At the r²SCAN+rVV10 level, Ti5Te8 (space group C2/m) shows a mean Bader atomic volume of titanium of 11.4 Å³ and a mean Bader atomic volume of tellurium of 34.7 Å³. According to r2SCAN, NiIr3 (space group I4/mmm) has a N(E<sub>F</sub>) with SOC of 0.89 per eV per atom and a binding energy per atom relative to free atoms (SOC included) of 5.90 eV per atom. At the r2SCAN level, Y4Ag3Al (space group Pmm2) shows a shortest Ag–Al bond length of 2.87 Å, an Ag–Ag nearest-neighbor distance of 2.92 Å and a shortest Y–Ag bond length of 3.07 Å. At the r²SCAN+U+rVV10 level, GaTiI4 (space group C2/m) shows a hole density-of-states effective mass of 0.43 m0, a VB effective density of states at room temperature of 7.2e+18 cm^-3 and an energy separation to the next valence band of the same spin of 0.80 eV. According to r²SCAN shifted to the HSE06 gap+SOC, PbInAlCl6 (space group P312) has an absorption threshold for vertical transitions at α = 1 μm⁻¹ of 3.61 eV, a calculated optical absorption onset relative to E<sub>g</sub> of 0.20 eV, an absorption threshold for vertical transitions at α = 10 μm⁻¹ of 3.79 eV, a direct contribution to the absorption coefficient at 589 nm of 0.00 per μm and a maximum theoretical PV efficiency for a 0.5-micrometer-thick absorber (direct absorption only) of 0.9 %. At the r2SCAN level, Sb<sub>2</sub>P<sub>5</sub>O<sub>16</sub> (space group Pc) shows a net spin magnetisation including spin-orbit coupling of 1.00 μB per formula unit. According to r²SCAN+rVV10, Cs3Bi2UTe6 (space group No. 12) has a mean Bader atomic volume of cesium of 40.8 Å³, a mean Bader atomic volume of bismuth of 27.1 Å³, a mean Bader atomic volume of uranium of 25.0 Å³ and a mean Bader atomic volume of tellurium of 48.1 Å³. At the r2SCAN level, In<sub>7</sub>Sb (space group Fm-3m) shows a CIE 1976 lightness of 94, a CIELAB a* of -1, a yellowness (b*) of 1 and a C* of 1. At the r²SCAN+rVV10 level, BaPdPtBi<sub>2</sub> (space group P2<sub>1</sub>/m) shows a mean Bader atomic volume of barium of 26.6 Å³, a mean Bader atomic volume of palladium of 23.9 Å³, a mean Bader atomic volume of platinum of 25.0 Å³ and a mean Bader atomic volume of bismuth of 27.2 Å³. At the r2SCAN level, BiPd<sub>6</sub>O<sub>8</sub> (space group Fm-3m) shows a C<sub>abs</sub>/V of a small sphere in water (400–700 nm) of 12 μm²/μm³ and a C<sub>abs</sub>/V of a small sphere in water (700–1350 nm) of 2.5 μm²/μm³. According to r2SCAN, TlCuPaS<sub>3</sub> (space group Cmcm) has an electron density-of-states effective mass of 8.6 m0, an effective density of states at the conduction band edge at room temperature of 6.3e+20 cm^-3, a gap to the next-higher conduction band in the same spin channel of 0.00 eV, a m<sub>h</sub>* of 35 m0, a hole density-of-states effective mass of 23 m0 and a VB effective density of states at room temperature of 2.7e+21 cm^-3. At the r2SCAN level, Cs<sub>2</sub>PtH<sub>4</sub> (space group P4<sub>2</sub>/mnm) shows an incompressibility of 14 GPa. According to r2SCAN, TiPtZn (space group Cmcm) has an ε<sub>1</sub> at 633 nm of 0.98 and an Im(ε) at 633 nm of 23. At the r2SCAN level, NbW<sub>5</sub>Mo<sub>2</sub> (space group I4/mmm) shows an electronic density of states at the Fermi level N(E<sub>F</sub>) of 0.42 per eV per atom. At the r2SCAN level, Ba<sub>4</sub>LaTiNb<sub>3</sub>O<sub>15</sub> (space group P3m1) shows an E<sub>hull</sub> of 40 meV/atom, a cohesive energy of 6.55 eV per atom and a ρ of 6.33 g cm⁻³. At the r²SCAN+rVV10 shifted to the HSE06 gap level, Rb3La2YS6 (space group C2/m) shows a refractive index at 589 nm normal to the ab plane of 2.14, an index of refraction for b-polarized light (589 nm) of 2.26 and a refractive index along the a axis at 589 nm of 2.26. At the r²SCAN+rVV10 level, Rb<sub>2</sub>NaUTe<sub>4</sub> (space group P2/m) shows a band center ε_5s − E<sub>VBM</sub> of occupied Te states of -9.83 eV, an occupation n_5p per Te atom of 4.7 and a band center ε_5p − E<sub>VBM</sub> of occupied Te states of -1.39 eV. According to HSE06, HfTaN3 (space group Pnma) has a calculated VBM–CBM gap of 0.53 eV. At the r2SCAN level, Ni<sub>6</sub>GaSe<sub>2</sub> (space group I4mm) shows a mean Bader atomic volume of nickel of 11.1 Å³, a mean Bader atomic volume of gallium of 11.1 Å³ and a mean Bader atomic volume of selenium of 20.0 Å³. According to r2SCAN, Zr<sub>3</sub>SnS (space group Pnma) has an EFG tensor eigenvalue V<sub>zz</sub> for Sn of -5.16 ×10²¹ V/m², a quadrupole asymmetry parameter for tin of 0.01, an EFG tensor eigenvalue V<sub>zz</sub> for S of 1.58 ×10²¹ V/m², a quadrupole asymmetry parameter for sulfur of 0.66, a S quadrupolar coupling constant C<sub>Q</sub> (absolute value) of 2.66 MHz and a highest S NQR frequency of 1.42 MHz. At the HSE06 level, Zn<sub>2</sub>NpO<sub>2</sub>(PO<sub>4</sub>)<sub>2</sub> (space group C2/m) shows a calculated VBM–CBM gap of 3.27 eV. At the r2SCAN level, YScCTe (space group P-6m2) shows a bare intraband plasma frequency ħω_p of 1.99 eV, a lowest bare plasma energy over all polarisations of 1.01 eV, an energy of the lowest plasmon mode of 0.63 eV, an energy width of the transparent range above the plasmon of 0.00 eV, a solar absorptance of an opaque sample of 63 % and a light transmittance τ<sub>v</sub> of a 10 nm layer of 36 %. At the r2SCAN level, Ba2Pd6GaSn (space group C2/m) shows a (ρλ)_max (worst transport axis) of 33.4 ×10⁻¹⁶ Ω m². At the r²SCAN+U level, K<sub>2</sub>CeAlSi<sub>4</sub>O<sub>12</sub> (space group C2/c) shows an electron density-of-states effective mass of 12 m0, an effective density of states at the conduction band edge at room temperature of 1e+21 cm^-3, a gap to the next-higher conduction band in the same spin channel of 0.00 eV, an energy of the opposite-spin conduction band minimum above the CBM of 0.05 eV, a hole density-of-states effective mass of 14 m0 and a VB effective density of states at room temperature of 1.3e+21 cm^-3.